DFT results

An O atom (neighbours Ga at 1.81 Å (which has 4 O), Zn at 1.99 Å (4 O), In at 2.06 Å (4 O); 1.8 Å from the defect) at an O vacancy (charge +2; the missing O was bonded to 3 In and 1 Ga; nearest metals Ga at 2.1 Å, In at 2.4 Å, In at 2.4 Å, In at 2.6 Å and In at 3.1 Å) in low-density amorphous InGaZnO$_{4}$ (5.53 g/cm³) was studied in LAK with a full core hole on r²SCAN geometries (remark: such values missed their lab check; a learned potential made the glass), where its shift of the onset of the O K-edge absorption (relative to the same atom without the defect) equals 0.67 eV and its shift of the centroid of the O K-edge absorption (relative to the same atom without the defect) equals -0.13 eV.